crystal  symmetry  system  method  remark  result
CoAg  Cmmm  -  EAM (force field)  -  lowest optical-branch frequency at the BZ center (negative for an imaginary mode) -70.49 cm^-1
GaAlP2  P3m1  at 2 GPa  PW91  without LO-TO splitting  top zone-centre optical mode 438 cm^-1
ZrGeO4  Cmmm  at 4.5 GPa  PBEsol  -  lowest optical-branch frequency at the BZ center (negative for an imaginary mode) 104.2 cm^-1; mean electronic dielectric constant ε∞ 4.880
La3Al3N2O6  Cm  +1.5% uniaxial strain along [010]  PBEsol  -  a 12.10 angstrom; b lattice parameter 5.933 angstrom; c 7.135 angstrom; D_calc 4.917 g/cc; average distance from each atom to its closest neighbor 1.918 angstrom; shortest center-to-vertex distance in the La coordination polyhedron 2.300 angstrom